DFT results

Q: What does HSE06 with spin-orbit coupling where it matters, over all directions give for Cu2SiSe3 (Cc) (carriers: electrons)?
A: The conduction-band effective mass is 0.18 m_e.